Simulation summary

formula	symmetry	case	method	density of states within about 0.4 eV of the Fermi level [states/eV per atom]
Zr8C4O	P-4m2, tetragonal	biaxially strained by +0.5% in the (001) plane	LDA	0.561